Calculations on a regular Zr-O bond near the interface of amorphous ZrO2 on amorphous SiO2 (2.1 Å into the amorphous ZrO2 from interface 1, total charge 0, reaction: Zr-O + H2O → Zr-OH + H-O) with HISS (remark: one path at one site in one model; the bonds that change differ from those named; an end point may not be fully relaxed; may include a change elsewhere in the stack; more than one step, with one saddle converged; the path dips below its end; not checked against measurements) yield a reverse barrier of 0.55 eV.
With CCSD(T)//ωB97X-D3(BJ), we obtain for the gas-phase dissociative electron attachment e⁻ + EtCp → C5H4⁻ (SMILES [C]1C=CC=C1) + C2H5 (parent molecule: ethylcyclopentadienyl radical) (remark: not checked against measurements) a thermochemical threshold energy at 0 K of 2.67 eV.
Calculations on the gas-phase reaction [MoBr4]2 → 2 MoBr4 with r2SCAN-D4//PBE0-D3(BJ) (remark: not checked against measurements; a ground state's spin is unsure) yield a dissociation enthalpy at 298 K of 29.8 kJ/mol.
Calculations on a Zn atom (bonded to 4 O at 1.87 to 2.13 Å) in amorphous phase of In-Ga-Zn-O with 1:3:2 cation stoichiometry (defect-free, quenched sample 3) with r2SCAN with semicore states (remark: such values missed their lab check; a learned potential made the glass) yield a quadrupole coupling C_Q of ⁶⁷Zn of 30.1 MHz.
With B2GP-PLYP-D3(BJ)//ωB97X-D3(BJ), we obtain for the gas-phase dissociation HfCpF → HfF + Cp (remark: not checked against measurements) a bond dissociation energy at 0 K of 4.40 eV.
With rev-vdW-DF2 on r2SCAN+rVV10 geometries, we obtain for one Ar atom in ZrO₂ in the amorphous state (at one cell's lowest site, centred 1.65 Å from the nearest atom of the undisturbed glass, closest contact Ar to O 2.69 Å) (remark: not checked against measurements; a learned potential made the glass; bonds of the glass change) a solution energy (from the free gas, negative if bound) of 1.93 eV.
With PBE0-D3(BJ), we obtain for the gas-phase reaction CH3CH(CH3)CHC(CH3)CH3 → CH3C(CH3)CHC(CH3)CH3 + H (remark: not checked against measurements) a reaction enthalpy at 298 K of 332.6 kJ/mol and a reaction entropy at 298 K and 1 bar of 124 J/(mol K).
With r²SCAN, we obtain for an O atom (bonded to 1 Ga and 3 Zn; 3.48 Å from the defect) at an O vacancy (charge +2; the missing O was bonded to 3 In and 1 Zn; nearest metals In at 2.1 Å, In at 2.4 Å, Zn at 2.5 Å, In at 2.8 Å and Zn at 3.1 Å) in amorphous phase of In-Ga-Zn-O with 2:1:1 cation stoichiometry (remark: not checked against measurements; a learned potential made the glass; includes a lasting rearrangement of the glass; without the cell's charged background, about 0.2 eV higher per unit of positive charge; with the core hole its sign may differ) an initial-state O 1s binding-energy shift (relative to its element's mean in the defect-free film) of -0.42 eV and an initial-state O 1s binding-energy shift (relative to the same atom without the defect) of -0.30 eV.